First-principles data

crystal	system	method	remark	mean cation coordination number of N	average N bond length [Å]	mean net atomic charge of N from Bader analysis [e]	nearest-neighbor N–N distance [Å]	distance from the O vacancy to the nearest N atom [Å]	mean per-bond change in bond vector at large distances from the dopants [Å]
slab model of the monoclinic ZrO2 (111) surface (P21/c, free-standing, 6 cation layers)	bare, doped with 2 N for O and 1 O vacancy per 49 Å² cell, dopants in the second cation layer	r²SCAN+rVV10	not checked against measurements; includes a lasting rearrangement of the host; includes a move of the O vacancy to the surface	4	2.160	-1.69	2.76	3.72	0.01